formula	system	functional	remark	intensity-weighted harmonic frequency ΣI_iω_i/ΣI_i [1/cm]
α-cristobalite SiO₂(101) surface with 4.9 single silanol groups per nm²	band of the O-H stretch of weakly hydrogen-bonded OH bonded to Si (the lower in wavenumber of 2 such; 2 modes per cell) at the reacting site before the step Mo(CO)6 → Mo(CO)5* + CO, 1.6 nm² cell	PBEsol	such values missed their lab check in r2SCAN+rVV10	3492